We ran CCSD(T)//ωB97X-D3(BJ) on the gas-phase dissociative electron attachment e⁻ + Ga(NEt2) → Ga⁻ + NEt2 (remark: not checked against measurements; an atom's spin-orbit lowering may be too small) and found that its 0 K thermochemical threshold energy is 2.92 eV.
When CH3O adlayer on Si-terminated C54-TiSi2(111) (1.36 nm² cell) is calculated with rev-vdW-DF2 (remark: not checked against measurements; the surface itself rearranges; lies above a mixture of thinner and denser layers in rev-vdW-DF2), the mean energy of formation per adspecies at a surface density of 4.4 nm⁻², relative to CH4(g), H2O(g) and H2(g) is 0.03 eV.